| Formula | Space group | Method | Remark | Result |
|---|---|---|---|---|
| MnGe3Te4 | Cmmm | GGA-PBE | doubtful | density of states within about 0.2 eV of the Fermi level 0.047 states/eV per atom; spin polarisation near the Fermi level 54.13 % |
| GaB3As4 | #25 | GGA-PBEsol | - | density 5.321 g/cm³; mean distance to the nearest neighbour 2.125 Å; lattice constant a 3.510 Å; lattice constant b 7.106 Å; lattice constant c 5.027 Å; mean distance from the B site to its 4 nearest neighbours 2.109 Å |